1. tetragonal ZnRh3Ca2As4 (space group P-4m2, tetragonal): r2SCAN reflectance dip wavelength 430 nm, reflectance at the dip 30 %
2. orthorhombic La3AsTe6 (space group Cmc2_1, orthorhombic): r2SCAN+rVV10 shifted to the HSE06 gap a-axis refractive index at 589 nm 3.88, index of refraction along b at a wavelength of 589 nm 3.04, c-axis refractive index at 589 nm 4.54
3. orthorhombic V3BO6 (space group Pnma, orthorhombic): r2SCAN+U minimum boron–oxygen bond distance d_min 1.43 Å, minimum vanadium–oxygen bond distance d_min 1.87 Å
4. orthorhombic VMnNiS4 (space group Imma, orthorhombic): r2SCAN m(Ni) -1.02 Bohr magnetons, m(Mn) 3.59 Bohr magnetons, m(V) 1.57 Bohr magnetons
5. tetragonal Ni12CrV3 (space group P4/mmm, tetragonal): r2SCAN mean atomic volume 11 Å³/atom
6. LaGeF (space group Cmcm): HSE06 theoretical energy gap 0.0 eV
7. rhombohedral ScNaSeS (space group R3m, rhombohedral): r2SCAN elastic constant C11 116 GPa, elastic constant C12 29.5 GPa, elastic constant C13 25.9 GPa, elastic constant C33 80.5 GPa, elastic constant C44 30.2 GPa, elastic constant C14 6.7 GPa
8. monoclinic Pt2Y6Te3Se (space group C2/m, monoclinic): r2SCAN+rVV10 formation energy from the elements -1.6 eV per atom
9. Cu2MgSe2 (space group P21): r2SCAN shifted to the HSE06 gap theoretical absorption threshold measured from the band-gap energy 0.16 eV, E_onset (direct absorption, α = 10/μm) 3.26 eV, α at 589 nm (direct transitions only) 2.0 per μm, maximum theoretical PV efficiency for a 0.5-micrometer-thick absorber (direct absorption only) 23.0 %
10. tetragonal ZnMgSi2P4 (space group I-4, tetragonal): HSE06 theoretical energy gap 2.0 eV
11. CsZnAlAs2 (space group Cmme): r2SCAN+rVV10 VBM-referenced center of mass of the occupied As 4s partial DOS -9.95 eV, occupation n_4p per As atom 4.2, VBM-referenced center of mass of the occupied As 4p partial DOS -1.98 eV
12. monoclinic BiRhY4 (space group P2_1/m, monoclinic): r2SCAN Drude plasma frequency 1.82 eV, RMS Fermi velocity 2.24 ×10⁵ m/s, ρ0 × λ 37.0 ×10⁻¹⁶ Ω m², lowest plasma frequency ωp 1.75 eV, plasma frequency along the direction where it is highest 1.86 eV, ρλ product along the best axis 33.6 ×10⁻¹⁶ Ω m²
13. orthorhombic CoErGe (space group Pnma, orthorhombic): r2SCAN bulk modulus 101 GPa
14. cubic SiF4 (space group I-43m, cubic): r2SCAN+rVV10 B/G 2.17, speed of longitudinal sound waves 2.86 km/s, shear wave velocity 1.53 km/s, vm 1.71 km/s, characteristic Debye temperature Θ 209 K, theoretical minimum κL 0.56 W/m·K
15. orthorhombic SrI2 (space group Pnma, orthorhombic): r2SCAN+rVV10 shifted to the HSE06 gap a-axis refractive index at 589 nm 1.99, index of refraction along b at a wavelength of 589 nm 1.97, c-axis refractive index at 589 nm 2.00 [experiment: SrI2 (Pbca): refractive index 2.05 (at 435 nm, Eu-doped scintillator, at emission maximum)]
16. monoclinic NiY4Te2Se (space group P2/m, monoclinic): r2SCAN+rVV10 formation energy from the elements -1.4 eV per atom